- rhombohedral NaLa2NbO6 in R3, No. 146, Ba(La) center (site 2 of 2), substitution level 1/6: DFT-PBEsol calculated widest gap near the Fermi level 3.756 eV, calculated gap between filled and empty levels 0.000 eV
- Cd4Se3Te in Amm2: DFT-HSE06 calculated widest gap near the Fermi level 1.145 eV, calculated gap between filled and empty levels 1.145 eV